Computed values

- rhombohedral scandium aluminum nitride (ScAl3N4) (R3m, no. 160): LDA electron effective mass 1.15 electron masses